DFT results

We ran GGA-PBEsol on a neutral interstitial hydrogen atom in MgZnAl$_4$O$_8$ (space group F$\bar{4}$3m) (28 atoms per supercell, pure elements as reference) and found that its energy of formation is 2.9 eV.

We ran SevenNet-l3i5 (machine-learned potential) on a neutral missing oxygen atom (site 2 of 5) in BiSbAs$_2$O$_{10}$ (space group P$\bar{1}$) (28 atoms per supercell, pure elements as reference) and found that its energy of formation is 1.6 eV.

When neutral interstitial barium in cubic barium zirconate (40 atoms per supercell, pure elements as reference) is calculated with LDA (remark: doubtful: it includes the strain energy of another functional's geometry), the energy of formation is 8.4 eV.

We ran PET-OMat-S (machine-learned potential) on a neutral indium-on-phosphorus antisite defect (site 5 of 6) in In$_2$Ga$_3$AlP$_6$ (space group P3m1) (36 atoms per supercell, pure elements as reference) and found that its energy of formation is 3.4 eV.

When a neutral germanium-on-silicon antisite defect in Ru$_4$GeSi$_3$ (space group R3) (32 atoms per supercell, pure elements as reference) is calculated with PET-OMAD-S (machine-learned potential), the energy of formation is 0.8 eV.

We ran GGA-PBEsol on a neutral missing titanium atom in Ba$_2$ZrTiO$_6$ (space group Pmm2) (40 atoms per supercell, pure elements as reference) and found that its energy of formation is 14.9 eV.

When a neutral missing aluminum atom in lithium aluminide (space group I4$_1$/amd) (biaxially strained by -0.75% in the (001) plane, supercell of 32 atoms, aluminum-rich) is calculated with AM05, the energy of formation is 0.9 eV.

When a neutral missing scandium atom in Y$_3$ScCu$_4$ (space group Im$\bar{3}$m) (32 atoms per supercell, pure elements as reference) is calculated with PET-MAD-S 1.6 (machine-learned potential), the energy of formation is 1.9 eV.

We ran GGA-PBEsol on a neutral missing sulfur atom in a sheet of tantalum disulfide (biaxial ε$_∥$ = +4%, cell size 36 atoms, S-rich chemical potentials) (remark: doubtful: it includes the strain energy of another functional's geometry) and found that its energy of formation is 1.2 eV.

We ran PET-OMat-S+D3(BJ) (machine-learned potential) on a neutral missing sulfur atom (site 6 of 7) in Sn$_4$S$_7$Se (space group Pm) (24 atoms per supercell, pure elements as reference) and found that its energy of formation is 1.8 eV.

We ran GGA-PBE on a neutral missing cesium atom in CsOs$_2$O$_6$ (space group I4$_1$/amd) (36 atoms per supercell, pure elements as reference) (remark: doubtful: it includes the strain energy of another functional's geometry) and found that its energy of formation is 3.3 eV.

We ran r²SCAN on a neutral aluminum-on-indium antisite defect (site 1 of 3) in In$_3$Al$_3$As$_2$Sb$_4$ (space group P3m1) (48 atoms per supercell, pure elements as reference) and found that its energy of formation is -0.1 eV.

When a neutral Pb interstitial in BaPbF6 (space group R-3m) (under +1.6% of biaxial strain in the (0001) plane, 24-atom cell, from the pure elements) is calculated with GGA-PBE, the energy of formation is -2.0 eV.

When a neutral nitrogen-on-carbon antisite defect in TiZrCN (space group R3m) (28 atoms per supercell, pure elements as reference) is calculated with PET-OMAD-S (machine-learned potential), the energy of formation is -2.0 eV.

When a neutral missing silicon atom (next to 4 Si and 4 Ti) in ZrTi$_3$Si$_8$ (space group Amm2) (36 atoms per supercell, pure elements as reference) is calculated with PET-OMat-S (machine-learned potential), the energy of formation is 1.4 eV.

When a neutral interstitial lithium atom in GeSi$_3$O$_8$ (space group C2) (24 atoms per supercell, pure elements as reference) is calculated with LDA (remark: doubtful: it includes the strain energy of another functional's geometry), the energy of formation is -0.3 eV.

We ran MS2 on neutral interstitial tungsten in ditungsten carbide (space group P$\bar{3}$1m) (in the carbon-rich limit, using a cell of 27 atoms) (remark: doubtful: it includes the strain energy of another functional's geometry) and found that its energy of formation is 5.6 eV.

When a neutral missing oxygen atom in MgIr$_2$O$_4$ (space group Fd$\bar{3}$m) (28 atoms per supercell, pure elements as reference) is calculated with LDA (remark: doubtful: it includes the strain energy of another functional's geometry), the energy of formation is 3.4 eV.

When a neutral missing germanium atom in Zr$_3$Ag$_4$Ge$_2$ (space group P31m) (27 atoms per supercell, pure elements as reference) is calculated with GGA-PBE, the energy of formation is 2.7 eV.

When a neutral titanium-on-ruthenium antisite defect in TiNbRu$_2$ (space group Fm$\bar{3}$m) (32 atoms per supercell, pure elements as reference) is calculated with r²SCAN (remark: doubtful: it includes the strain energy of another functional's geometry), the energy of formation is -0.1 eV.

We ran GGA-PBEsol on a neutral interstitial fluorine atom in HfZrGe$_2$O$_8$ (space group C2) (24 atoms per supercell, pure elements as reference) (remark: doubtful: it relaxed to a cell whose proportions differ from the given one's by over 8%) and found that its energy of formation is 1.5 eV.

We ran RPBE on a neutral interstitial hydrogen atom in InAlN$_2$ (space group Pmn2$_1$) (32 atoms per supercell, pure elements as reference) (remark: doubtful: it includes the strain energy of another functional's geometry) and found that its energy of formation is 1.7 eV.

We ran AM05 on a neutral missing titanium atom in TiMoAl$_4$ (space group Amm2) (36-atom supercell, -1% in-plane biaxial strain, (010)-oriented in the ordered crystal's frame, pure-element reservoirs) (remark: doubtful: it includes the strain energy of another functional's geometry) and found that its energy of formation is 2.0 eV.

When a neutral O vacancy (site 1 of 2) in Rb3TaO8 (space group I-42m) (24-atom cell, from the pure elements) is calculated with LDA, the energy of formation is 0.5 eV.